reaction CHCCHCHC* → CCHCHC* + CH* on Mo/Si-terminated tetragonal MoSi2(110) by rev-vdW-DF2 (remark: this method missed its lab check) → transition-state energy relative to the adsorbed reactant 1.33 eV
gas-phase dissociative electron attachment e⁻ + Hdmpd → (CH3)2CCHCCH2 + CH3⁻, parent molecule: 2,4-dimethyl-1,3-pentadiene by ωB97M-V//ωB97X-D3(BJ) (remark: not checked against measurements) → 0 K thermochemical threshold energy 3.61 eV
amorphous-phase In<sub>2</sub>O<sub>3</sub>, hydroxyl's O at interstitial H (charge -1; with two electrons trapped on metals) by LAK ΔSCF on r²SCAN geometries (remark: a learned potential made the glass; without the cell's charged background, about 0.2 eV higher per unit of positive charge; most sites may ionize in a larger cell; some sites aren't minima in HSE06; most sites include a lasting rearrangement of the glass; most sites are probably less stable than at charge +1) → O 1s core-level shift (CLS) averaged over 16 sites and referenced to the mean O binding energy in the defect-free film 1.43 eV, lowest O 1s core-level shift among 16 sites, relative to the mean O 1s binding energy of the defect-free film 1.01 eV, highest of 16 site-resolved oxygen 1s binding-energy shifts, with the oxygen mean in the defect-free film taken as zero 1.93 eV
amorphous In-Ga-Zn-O (In:Ga:Zn = 1:1:2), O atom (bonded to 1 Ga and 2 Zn at 1.84 to 1.97 Å), quenched sample no. 3, free of defects by r²SCAN with semicore states (remark: such values missed their lab check; a learned potential made the glass) → ¹⁷O NMR quadrupolar coupling parameter C_Q 6.22 MHz
clean ruthenium (0001) surface, reaction HfI4 → HfI3* + I* at a full inhibitor layer of ethanol (bound by EtOH → C2H5O* + ½ H2; 5.7 per nm²), in-plane cell area 1.57 nm² by rev-vdW-DF2//r²SCAN+rVV10 (remark: not checked against measurements; from a constrained structure, not a true saddle; includes a rearrangement of the surface; other bonds change too; the inhibitors move aside, over an unknown barrier; the top may be a constrained point on the way into the layer) → transition-state level, with the zero of energy at the separated reactants 0.73 eV, shift of the transition-state energy by the inhibitor, inhibited less uninhibited surface, each at its best site 5.67 eV
low-density a-InGaZnO<sub>4</sub> (ρ = 4.75 g/cm³), O atom (bonded to 1 In and 2 Zn; 2.59 Å from the defect) at interstitial H (charge +1; as a hydroxyl; nearest metals Zn at 2.4 Å, In at 2.5 Å, Zn at 2.6 Å, Ga at 3.3 Å and Ga at 3.7 Å) by LAK on r²SCAN geometries (remark: such values missed their lab check; a learned potential made the glass) → ¹⁷O NMR quadrupolar coupling parameter C_Q 4.39 MHz
α-quartz SiO<sub>2</sub> in P3<sub>2</sub>21, H<sub>i</sub>–B<sub>Si</sub> complex, net magnetization 1 μB (q = +1), 0 μB (q = 0) by HSE06 hybrid DFT (remark: from an extrapolated curve; such values missed their lab check) → reorganisation energy λ for q = +1, starting at the q = 0 equilibrium geometry 1.22 eV
amorphous HfO<sub>2</sub> surface bearing 6.7 OH groups per nm², reaction HfCl4 → HfCl3* + Cl* at a full inhibitor layer of butylamine (bound by BuNH2 + OH* → C4H10N* + H2O; 4.2 per nm²), A = 1.19 nm², P = 10 Pa by transition-state theory on r²SCAN+rVV10 (remark: not checked against measurements; from a constrained structure, not a true saddle; one patch of a glass that a learned potential made; other bonds change too; the product can fall back, so it assumes a further step that takes 1 s; with estimated vibrations) → log10(net TOF / s⁻¹) at 150 °C, without competing reactions 4.2, log10(net TOF / s⁻¹) at 250 °C, without competing reactions 4.1, log10(net TOF / s⁻¹) at 350 °C, without competing reactions 3.0